Relaxed structures from a DFT study of Cd on Zn's site in MgZn7Se8 (F-43m)

They can include metastable forms and reference structures, such as a clean host or a free molecule. Learned potentials proposed many of the starting structures, and made any amorphous part.

A periodic cell (CdMg4Se32Zn27), relaxed in r2SCAN:
64
Lattice="0 11.4043 0 -11.4043 0 0 0 0 11.4043" pbc="T T T"
Zn -8.554 2.849 0.001
Zn -2.851 8.555 -0.001
Se -4.267 1.412 1.407
Se -7.157 4.246 1.448
Se -1.412 4.27 1.409
Se -9.992 7.136 1.408
Se -7.134 9.991 1.408
Se -1.455 9.95 1.448
Se -9.946 1.459 1.454
Se -4.243 7.164 1.451
Zn -8.555 0.002 2.846
Zn -11.402 2.849 2.848
Zn -5.705 2.823 2.819
Zn -8.583 5.696 2.818
Zn -2.826 5.708 2.819
Zn -5.699 8.58 2.822
Zn -0.007 8.555 2.845
Zn -2.85 11.398 2.847
Se -7.16 1.456 4.236
Se -9.946 4.241 4.238
Se -4.19 4.195 4.183
Se -7.21 7.212 4.184
Se -1.457 7.162 4.237
Se -4.242 9.947 4.239
Se -1.412 1.413 4.264
Se -9.991 9.993 4.262
Mg -5.698 0.004 5.697
Zn -8.586 2.813 5.693
Zn -2.823 2.824 5.7
Mg -11.401 5.704 5.695
Cd -5.718 5.686 5.708
Zn -8.581 8.581 5.697
Zn -2.827 8.577 5.695
Zn -0.002 11.402 5.7
Se -9.993 1.41 7.133
Se -1.413 9.991 7.13
Se -4.24 1.459 7.158
Se -7.225 4.178 7.22
Se -1.452 4.246 7.153
Se -9.947 7.164 7.156
Se -4.192 7.21 7.205
Se -7.158 9.95 7.152
Zn -2.851 0 8.552
Zn -5.697 2.818 8.584
Zn -0.006 2.848 8.552
Zn -8.589 5.704 8.579
Zn -2.823 5.696 8.576
Zn -11.403 8.553 8.552
Zn -5.708 8.577 8.575
Zn -8.554 11.396 8.551
Se -1.46 1.458 9.942
Se -4.241 4.242 9.944
Se -7.164 7.161 9.941
Se -9.945 9.944 9.942
Se -7.135 1.411 9.988
Se -9.993 4.267 9.988
Se -1.412 7.136 9.986
Se -4.27 9.991 9.985
Mg -11.4 0.003 11.396
Zn -2.85 2.849 11.4
Mg -5.7 5.705 11.396
Zn -0.002 5.701 11.401
Zn -8.555 8.552 11.399
Zn -5.703 11.402 11.402

A periodic cell (CdMg4Se32Zn27, charge +2), relaxed in r2SCAN:
64
Lattice="0 11.4043 0 -11.4043 0 0 0 0 11.4043" pbc="T T T"
Zn -8.559 2.854 0.027
Zn -0.111 5.701 -0.001
Zn -2.854 8.531 0.024
Zn -5.722 11.39 0.007
Se -10.028 7.135 1.325
Se -4.265 1.42 1.415
Se -7.147 4.302 1.44
Se -7.156 9.993 1.409
Se -1.474 9.98 1.424
Se -9.948 1.475 1.472
Se -1.484 4.273 1.464
Se -4.222 7.161 1.494
Zn -6.037 2.54 2.541
Zn -11.301 8.674 2.73
Zn -0.028 2.838 2.849
Zn -8.668 5.715 2.767
Zn -5.678 8.609 2.792
Zn -8.572 0.018 2.858
Zn -2.679 5.876 2.861
Zn -2.857 11.379 2.871
Se -7.344 7.328 4.072
Se -9.922 4.21 4.212
Se -1.198 7.244 4.159
Se -4.222 9.907 4.241
Se -7.158 1.442 4.297
Se -1.492 1.468 4.275
Se -10.025 10.077 4.269
Se -3.916 4.839 4.822
Zn -2.68 8.539 5.528
Mg -5.611 0.005 5.697
Zn -8.675 2.757 5.72
Mg -11.309 5.709 5.694
Cd -6.375 5.676 5.704
Zn -8.666 8.632 5.688
Zn -0.112 11.402 5.7
Zn -2.682 2.878 5.873
Se -3.92 6.584 6.567
Se -10.027 1.318 7.141
Se -1.485 9.939 7.129
Se -7.147 9.961 7.1
Se -4.219 1.504 7.154
Se -1.191 4.172 7.233
Se -9.923 7.192 7.192
Se -7.359 4.053 7.348
Zn -2.858 0.024 8.527
Zn -2.683 5.534 8.524
Zn -8.557 11.377 8.547
Zn -5.673 2.777 8.626
Zn -8.672 5.685 8.642
Zn -0.028 8.556 8.564
Zn -11.301 2.734 8.67
Zn -6.036 8.865 8.865
Se -4.218 4.248 9.898
Se -1.49 7.129 9.935
Se -9.946 9.932 9.928
Se -7.147 1.398 10.005
Se -1.481 1.432 9.971
Se -7.158 7.107 9.96
Se -4.26 9.986 9.981
Se -10.025 4.263 10.083
Mg -11.378 0.006 11.397
Zn -2.859 2.875 11.38
Mg -5.611 5.704 11.396
Zn -8.572 8.544 11.385

A periodic cell (CdMg4Se32Zn27), relaxed in r2SCAN:
64
Lattice="0 11.4043 0 -11.4043 0 0 0 0 11.4043" pbc="T T T"
Zn -2.851 8.559 -0.001
Se -1.51 4.367 1.334
Se -9.854 1.384 1.373
Se -4.276 1.429 1.423
Se -9.973 7.134 1.423
Se -4.258 7.181 1.448
Se -7.113 9.967 1.416
Se -7.151 4.252 1.45
Se -1.454 9.952 1.453
Zn -8.523 5.726 2.843
Zn -2.883 5.733 2.846
Zn -2.887 11.367 2.847
Cd -0.029 2.837 2.862
Zn -5.705 2.852 2.851
Zn -5.706 8.552 2.852
Zn -0.002 8.554 2.851
Zn -8.524 11.378 2.852
Se -7.157 1.459 4.242
Se -1.46 7.161 4.238
Se -9.857 4.325 4.319
Se -4.274 4.281 4.272
Se -7.114 7.143 4.28
Se -4.261 9.928 4.253
Se -9.974 9.979 4.274
Se -1.528 1.329 4.374
Mg -5.702 0.003 5.7
Zn -8.525 2.848 5.728
Zn -2.886 2.856 5.737
Zn -5.7 5.703 5.702
Mg -0.001 5.727 5.716
Zn -2.852 8.547 5.703
Zn -8.552 8.555 5.705
Zn -11.401 11.372 5.734
Se -9.974 1.428 7.127
Se -7.113 4.285 7.139
Se -4.274 7.13 7.126
Se -1.432 9.963 7.142
Se -4.26 1.45 7.178
Se -1.454 4.249 7.155
Se -9.94 7.171 7.166
Se -7.156 9.95 7.156
Zn -2.851 5.702 8.549
Zn -2.851 0.001 8.557
Zn -5.705 2.851 8.553
Zn -0.002 2.851 8.552
Zn -8.553 5.706 8.552
Zn -11.4 8.552 8.553
Zn -5.704 8.555 8.552
Zn -8.552 11.401 8.552
Se -1.461 1.464 9.945
Se -4.26 4.255 9.927
Se -7.161 7.164 9.941
Se -9.94 9.939 9.935
Se -7.114 1.423 9.962
Se -9.974 4.281 9.971
Se -1.431 7.146 9.961
Se -4.274 9.981 9.975
Zn -5.7 0 11.403
Zn -8.522 2.862 11.376
Zn -2.885 2.855 11.373
Zn -11.399 5.733 11.375
Mg -5.7 5.711 11.397
Zn -8.553 8.553 11.4
Mg 0 11.391 11.38

A periodic cell (CdMg4Se32Zn27, charge +2), relaxed in r2SCAN:
64
Lattice="0 11.4043 0 -11.4043 0 0 0 0 11.4043" pbc="T T T"
Zn -3.033 2.675 0.015
Zn -2.845 8.578 0.028
Se -9.69 1.251 1.237
Se -4.536 1.355 1.36
Se -7.183 4.275 1.428
Se -7.08 9.877 1.42
Se -4.185 7.126 1.46
Se -9.988 7.155 1.468
Se -1.474 9.988 1.468
Se -1.798 3.73 1.972
Zn -3.026 0.017 2.679
Cd -10.74 2.852 2.847
Zn -8.438 5.805 2.844
Zn -8.446 11.299 2.848
Zn -5.818 2.847 2.854
Zn -0.102 8.546 2.86
Zn -5.595 8.558 2.859
Zn -3.033 5.686 3.027
Se -1.77 1.993 3.708
Se -1.489 7.119 4.242
Se -9.987 9.951 4.235
Se -7.205 1.433 4.268
Se -4.537 4.342 4.347
Se -7.08 7.23 4.284
Se -4.181 9.991 4.251
Se -9.692 4.463 4.45
Mg -5.694 0.001 5.701
Zn -3.026 3.023 5.685
Zn -2.855 8.524 5.691
Zn -8.537 8.563 5.719
Zn -8.446 2.853 5.806
Zn -5.811 5.806 5.808
Mg -0.012 5.756 5.751
Zn -11.07 11.082 6.023
Se -4.18 1.449 7.115
Se -1.475 4.234 7.118
Se -1.441 9.96 7.145
Se -9.987 1.466 7.155
Se -7.079 4.281 7.227
Se -4.266 7.147 7.156
Se -9.921 7.178 7.185
Se -7.151 9.953 7.153
Zn -5.595 2.842 8.546
Zn -2.846 5.674 8.528
Zn -8.538 11.387 8.543
Zn -2.855 0.01 8.582
Zn -0.102 2.842 8.56
Zn -8.534 5.705 8.568
Zn -11.39 8.538 8.566
Zn -5.726 8.548 8.557
Se -7.08 1.417 9.876
Se -9.987 4.234 9.95
Se -9.922 9.918 9.926
Se -1.489 1.46 9.987
Se -4.186 4.241 9.98
Se -1.445 7.129 9.977
Se -7.157 7.152 9.953
Se -4.266 9.949 9.959
Zn -11.073 6.01 11.096
Zn -8.436 2.859 11.3
Zn -5.812 11.297 11.3
Mg -0.012 11.354 11.349
Mg -5.68 5.711 11.395
Zn -8.536 8.535 11.399

A periodic cell (CdMg8Se64Zn55), relaxed in r2SCAN:
128
Lattice="-11.4043 0 11.4043 0 11.4043 11.4043 -11.4043 11.4043 0" pbc="T T T"
Zn -2.851 2.851 0.001
Zn -8.554 8.553 0
Mg -11.404 11.402 0
Zn -8.554 5.702 2.849
Zn -2.851 0.001 2.851
Zn 0 2.851 2.851
Zn -11.404 8.555 2.85
Zn -8.553 11.404 2.851
Se -4.276 4.274 4.275
Se -7.129 7.127 4.276
Se -9.978 9.977 4.274
Se -12.83 12.829 4.275
Zn -2.85 2.852 5.703
Zn -5.703 5.702 5.702
Zn -14.231 8.578 5.698
Zn -8.554 8.555 5.703
Zn -11.408 11.4 5.695
Mg -5.702 11.405 5.702
Zn -8.584 14.224 5.7
Mg -11.401 17.103 5.702
Se -7.129 4.274 7.129
Se -4.276 7.128 7.128
Se -12.818 9.989 7.129
Se -9.997 12.809 7.128
Se -9.947 7.163 7.161
Se -7.164 9.946 7.164
Se -15.646 12.862 7.161
Se -12.863 15.644 7.163
Zn -8.553 0.001 8.552
Zn -11.403 2.852 8.552
Zn -5.702 2.851 8.554
Zn -14.227 5.695 8.58
Zn -8.555 5.704 8.554
Zn -2.85 5.702 8.553
Zn -17.114 8.58 8.579
Zn -11.405 8.554 8.555
Zn -5.704 8.555 8.553
Zn -0.001 8.554 8.552
Zn -14.256 11.404 8.555
Zn -8.555 11.404 8.555
Zn -2.851 11.406 8.553
Zn -5.699 14.225 8.584
Zn -11.406 14.254 8.554
Zn -8.584 17.107 8.582
Se -7.161 7.162 9.947
Se -9.942 9.942 9.942
Se -12.865 12.864 9.944
Se -15.644 15.645 9.945
Se -9.978 4.273 9.979
Se -12.816 7.126 9.993
Se -15.682 9.99 9.992
Se -4.274 9.978 9.977
Se -18.534 12.828 9.978
Se -7.128 12.81 9.997
Se -9.998 15.679 9.996
Se -12.83 18.533 9.978
Zn -8.553 2.852 11.403
Zn -11.405 5.696 11.404
Zn -14.254 8.556 11.403
Zn -8.555 8.554 11.405
Zn -2.851 8.555 11.402
Zn -17.114 11.403 11.403
Mg -11.404 11.402 11.404
Zn -5.696 11.402 11.407
Zn -14.255 14.254 11.405
Zn -8.555 14.255 11.404
Mg -17.105 17.105 11.406
Zn -11.408 17.114 11.407
Mg -5.703 17.104 11.401
Se -12.829 4.273 12.83
Se -9.993 7.126 12.816
Se -18.534 9.977 12.829
Se -7.129 9.99 12.818
Se -15.682 12.813 12.815
Se -4.274 12.829 12.83
Se -12.819 15.68 12.818
Se -9.978 18.533 12.83
Se -15.646 7.162 12.859
Se -12.867 9.942 12.865
Se -21.348 12.864 12.862
Se -9.944 12.866 12.863
Se -18.568 15.643 12.863
Se -7.164 15.644 12.862
Se -15.644 18.568 12.862
Se -12.866 21.347 12.865
Zn -8.581 5.695 14.226
Zn -5.697 8.579 14.229
Zn -17.113 14.229 14.227
Zn -14.232 17.113 14.231
Zn -14.255 5.704 14.254
Zn -17.106 8.554 14.254
Zn -11.405 8.556 14.252
Zn -14.254 11.406 14.252
Zn -8.556 11.406 14.254
Zn -11.406 14.254 14.254
Zn -5.704 14.256 14.254
Se -12.859 7.162 15.646
Se -15.644 9.947 15.644
Se -18.567 12.864 15.647
Se -7.161 12.861 15.646
Se -21.347 15.643 15.646
Se -15.593 15.586 15.593
Se -9.945 15.645 15.643
Se -18.628 18.622 15.587
Se -12.863 18.568 15.645
Se -15.643 21.348 15.643
Se -9.994 9.991 15.679
Se -12.817 12.814 15.68
Zn -14.255 8.554 17.105
Zn -8.582 8.582 17.11
Zn -11.405 11.405 17.112
Zn -14.228 14.23 17.112
Zn -8.555 14.255 17.105
Cd -17.112 17.109 17.108
Mg -11.406 17.105 17.105
Mg -17.106 22.804 17.106
Se -12.83 9.978 18.533
Se -9.978 12.829 18.533
Se -15.646 12.865 18.566
Se -18.623 15.585 18.623
Se -12.863 15.644 18.568
Se -21.348 18.565 18.566
Se -15.59 18.62 18.627
Se -18.569 21.348 18.567
Se -12.862 12.864 21.349
Se -15.645 15.643 21.348
Se -18.567 18.564 21.347
Se -21.347 21.348 21.346

A periodic cell (CdMg4Se32Zn27), relaxed in HSE06:
64
Lattice="0 11.4043 0 -11.4043 0 0 0 0 11.4043" pbc="T T T"
Zn -8.554 2.849 0.001
Zn -2.851 8.555 -0.001
Se -4.267 1.412 1.407
Se -7.157 4.246 1.448
Se -1.412 4.27 1.409
Se -9.992 7.136 1.408
Se -7.134 9.991 1.408
Se -1.455 9.95 1.448
Se -9.946 1.459 1.454
Se -4.243 7.164 1.451
Zn -8.555 0.002 2.846
Zn -11.402 2.849 2.848
Zn -5.705 2.823 2.819
Zn -8.583 5.696 2.818
Zn -2.826 5.708 2.819
Zn -5.699 8.58 2.822
Zn -0.007 8.555 2.845
Zn -2.85 11.398 2.847
Se -7.16 1.456 4.236
Se -9.946 4.241 4.238
Se -4.19 4.195 4.183
Se -7.21 7.212 4.184
Se -1.457 7.162 4.237
Se -4.242 9.947 4.239
Se -1.412 1.413 4.264
Se -9.991 9.993 4.262
Mg -5.698 0.004 5.697
Zn -8.586 2.813 5.693
Zn -2.823 2.824 5.7
Mg -11.401 5.704 5.695
Cd -5.718 5.686 5.708
Zn -8.581 8.581 5.697
Zn -2.827 8.577 5.695
Zn -0.002 11.402 5.7
Se -9.993 1.41 7.133
Se -1.413 9.991 7.13
Se -4.24 1.459 7.158
Se -7.225 4.178 7.22
Se -1.452 4.246 7.153
Se -9.947 7.164 7.156
Se -4.192 7.21 7.205
Se -7.158 9.95 7.152
Zn -2.851 0 8.552
Zn -5.697 2.818 8.584
Zn -0.006 2.848 8.552
Zn -8.589 5.704 8.579
Zn -2.823 5.696 8.576
Zn -11.403 8.553 8.552
Zn -5.708 8.577 8.575
Zn -8.554 11.396 8.551
Se -1.46 1.458 9.942
Se -4.241 4.242 9.944
Se -7.164 7.161 9.941
Se -9.945 9.944 9.942
Se -7.135 1.411 9.988
Se -9.993 4.267 9.988
Se -1.412 7.136 9.986
Se -4.27 9.991 9.985
Mg -11.4 0.003 11.396
Zn -2.85 2.849 11.4
Mg -5.7 5.705 11.396
Zn -0.002 5.701 11.401
Zn -8.555 8.552 11.399
Zn -5.703 11.402 11.402

A periodic cell (CdMg4Se32Zn27, charge +2), relaxed in HSE06:
64
Lattice="0 11.4043 0 -11.4043 0 0 0 0 11.4043" pbc="T T T"
Zn -8.557 2.854 0.017
Zn -0.11 5.7 0
Zn -2.851 8.536 0.015
Zn -5.708 11.397 0.004
Se -10.026 7.135 1.327
Se -4.26 1.422 1.417
Se -7.148 4.309 1.431
Se -7.147 9.999 1.404
Se -1.472 9.986 1.418
Se -9.942 1.469 1.469
Se -1.482 4.274 1.469
Se -4.224 7.165 1.491
Zn -6.039 2.54 2.541
Zn -11.302 8.675 2.729
Zn -0.018 2.841 2.848
Zn -8.676 5.711 2.767
Zn -5.688 8.61 2.792
Zn -8.562 0.009 2.855
Zn -2.683 5.878 2.859
Zn -2.852 11.387 2.867
Se -7.351 7.324 4.077
Se -9.931 4.216 4.215
Se -1.197 7.237 4.166
Se -4.224 9.91 4.238
Se -7.16 1.435 4.306
Se -1.485 1.47 4.274
Se -10.024 10.076 4.268
Se -3.921 4.85 4.837
Zn -2.684 8.541 5.527
Mg -5.605 0.005 5.697
Zn -8.683 2.762 5.715
Mg -11.307 5.708 5.694
Cd -6.381 5.68 5.708
Zn -8.674 8.634 5.692
Zn -0.11 11.401 5.702
Zn -2.685 2.871 5.874
Se -3.924 6.567 6.553
Se -10.026 1.322 7.14
Se -1.483 9.933 7.129
Se -7.148 9.971 7.093
Se -4.222 1.499 7.16
Se -1.192 4.177 7.227
Se -9.931 7.188 7.186
Se -7.366 4.058 7.343
Zn -2.854 0.014 8.531
Zn -2.686 5.531 8.53
Zn -8.557 11.385 8.548
Zn -5.686 2.779 8.624
Zn -8.682 5.689 8.639
Zn -0.017 8.556 8.561
Zn -11.303 2.733 8.671
Zn -6.038 8.86 8.862
Se -4.221 4.243 9.903
Se -1.485 7.129 9.932
Se -9.942 9.933 9.934
Se -7.147 1.396 10.006
Se -1.48 1.425 9.977
Se -7.16 7.096 9.968
Se -4.26 9.985 9.981
Se -10.025 4.263 10.08
Mg -11.373 0.005 11.397
Zn -2.855 2.872 11.389
Mg -5.605 5.705 11.397
Zn -8.563 8.547 11.394

A periodic cell (CdMg4Se32Zn27, charge +2), relaxed in DD-RSH-CAM:
64
Lattice="0 11.4043 0 -11.4043 0 0 0 0 11.4043" pbc="T T T"
Zn -8.55 2.857 0.021
Zn -0.12 5.7 0
Zn -2.849 8.537 0.016
Zn -5.7 11.397 0.004
Se -10.029 7.135 1.319
Se -4.256 1.425 1.422
Se -7.134 4.321 1.431
Se -7.146 10 1.403
Se -1.465 9.992 1.411
Se -9.945 1.463 1.463
Se -1.488 4.271 1.475
Se -4.231 7.158 1.485
Zn -6.019 2.562 2.563
Zn -11.3 8.675 2.729
Zn -0.014 2.841 2.847
Zn -8.678 5.712 2.761
Zn -5.688 8.61 2.792
Zn -8.556 0.013 2.858
Zn -2.689 5.878 2.862
Zn -2.85 11.387 2.866
Se -7.357 7.327 4.074
Se -9.932 4.222 4.221
Se -1.19 7.227 4.176
Se -4.232 9.916 4.244
Se -7.145 1.434 4.318
Se -1.491 1.475 4.272
Se -10.027 10.083 4.268
Se -3.944 4.855 4.842
Zn -2.691 8.538 5.526
Mg -5.603 0.006 5.697
Zn -8.686 2.757 5.716
Mg -11.301 5.709 5.694
Cd -6.403 5.679 5.709
Zn -8.676 8.64 5.691
Zn -0.12 11.401 5.702
Zn -2.69 2.874 5.874
Se -3.947 6.561 6.548
Se -10.029 1.314 7.14
Se -1.488 9.927 7.132
Se -7.133 9.972 7.081
Se -4.229 1.493 7.153
Se -1.183 4.188 7.216
Se -9.932 7.182 7.18
Se -7.373 4.053 7.348
Zn -2.853 0.015 8.532
Zn -2.692 5.531 8.527
Zn -8.55 11.381 8.545
Zn -5.686 2.779 8.624
Zn -8.685 5.688 8.644
Zn -0.014 8.557 8.562
Zn -11.301 2.733 8.67
Zn -6.018 8.839 8.841
Se -4.229 4.249 9.91
Se -1.49 7.131 9.928
Se -9.945 9.94 9.94
Se -7.146 1.394 10.008
Se -1.473 1.419 9.984
Se -7.146 7.085 9.968
Se -4.255 9.981 9.977
Se -10.027 4.263 10.088
Mg -11.371 0.006 11.397
Zn -2.853 2.871 11.388
Mg -5.603 5.705 11.396
Zn -8.556 8.544 11.39

A periodic cell (CdMg4Se32Zn27), relaxed in DD-RSH-CAM with forces of up to 0.11 eV/Å left:
64
Lattice="0 11.4043 0 -11.4043 0 0 0 0 11.4043" pbc="T T T"
Zn -8.553 2.851 0.001
Zn -2.85 8.555 -0.001
Se -4.27 1.413 1.409
Se -9.954 1.451 1.446
Se -7.148 4.256 1.442
Se -1.415 4.27 1.411
Se -9.99 7.134 1.409
Se -4.251 7.154 1.445
Se -7.135 9.988 1.411
Se -1.445 9.959 1.44
Zn -8.555 0.001 2.847
Zn -5.703 2.83 2.823
Zn 0.001 2.849 2.848
Zn -8.576 5.699 2.823
Zn -2.831 5.704 2.825
Zn -5.701 8.574 2.826
Zn -0.005 8.554 2.845
Zn -2.85 11.399 2.845
Se -7.151 1.452 4.246
Se -4.204 4.207 4.201
Se -9.952 4.251 4.247
Se -7.198 7.199 4.2
Se -1.45 7.153 4.246
Se -4.251 9.953 4.247
Se -1.413 1.413 4.265
Se -9.991 9.991 4.264
Mg -5.698 0.004 5.695
Zn -8.582 2.82 5.697
Zn -2.827 2.829 5.699
Mg -11.4 5.705 5.694
Cd -5.714 5.69 5.707
Zn -8.576 8.577 5.698
Zn -2.831 8.572 5.697
Zn -0.004 11.4 5.7
Se -9.993 1.41 7.132
Se -4.251 1.453 7.147
Se -1.447 4.256 7.143
Se -9.952 7.153 7.146
Se -7.147 9.956 7.142
Se -1.416 9.988 7.131
Se -7.208 4.194 7.204
Se -4.206 7.197 7.192
Zn -0.006 2.85 8.549
Zn -8.552 11.396 8.549
Zn -2.853 0.001 8.551
Zn -5.701 2.822 8.579
Zn -8.583 5.702 8.575
Zn -2.828 5.699 8.57
Zn -11.403 8.551 8.551
Zn -5.705 8.574 8.569
Se -1.45 1.449 9.95
Se -4.25 4.252 9.949
Se -7.153 7.152 9.947
Se -9.954 9.954 9.95
Se -7.135 1.411 9.988
Se -9.993 4.268 9.988
Se -1.414 7.134 9.985
Se -4.27 9.989 9.984
Mg -11.4 0.004 11.396
Zn -2.852 2.848 11.4
Mg -5.699 5.706 11.395
Zn -0.003 5.7 11.402
Zn -8.555 8.551 11.399
Zn -5.703 11.4 11.402
